DD-PBE0 on HSE06 geometries gives the vacancy-vacancy pair (V_{O}–V_{O}) in α-aluminium oxide (space group R-3c) (charge +1, spin 1/2, about Ci symmetry, nucleus: Al with 5 O at 1.80 to 1.97 Å, 2.92 Å from the atom with the most spin, mean of 2 alike) (remark: the isotropic part lacks core polarization) an isotropic ²⁷Al hyperfine coupling a of 26.3 MHz and an axial ²⁷Al hyperfine coupling b (A∥ = a + 2b) of 4.82 MHz.